DFT results

With RPBE//rev-vdW-DF2, we obtain for scission of surface-bound Al(CH3)Br into surface-bound AlBr and CH3 on Mo(321) (remark: further bonds break past the saddle) a barrier height from the adsorbed reactant to the transition state of 0.05 eV.

Calculations on the reaction Ru(EtCp)2* → Ru(cyclo[C(CHCH3)CHCHCHCH])(EtCp)* + H* on Ru(0001) with r2SCAN+rVV10//rev-vdW-DF2 (remark: the same calculation in rev-vdW-DF2 missed its lab check) yield a barrier height from the adsorbed reactant to the transition state of 0.37 eV and a transition-state energy referenced to the vapour-phase reactant of -1.46 eV.

With r2SCAN+rVV10//rev-vdW-DF2, we obtain for the elementary step Ir(C2H4)2(acac)* → Ir(C2H4)2* + acac* over the Ir(111) slab (acac: acetylacetonate) (remark: the same calculation in rev-vdW-DF2 missed its lab check; it probably has a faster way to split; DFT didn't follow the whole path) a barrier height from the adsorbed reactant to the transition state of 0.47 eV and a transition-state energy referenced to the vapour-phase reactant of -2.59 eV.

With r2SCAN+rVV10//rev-vdW-DF2, we obtain for the reaction Rh(cyclo[CH2CH2CHCHCH2CHCHCH])(EtCp)* → Rh(EtCp)* + cyclo[CH2CH2CHCHCH2CHCHCH]* on Rh(111) (remark: the same calculation in rev-vdW-DF2 missed its lab check; DFT didn't follow the whole path; the slab's lower magnetic state isn't used) a barrier height from the adsorbed reactant to the transition state of 1.03 eV.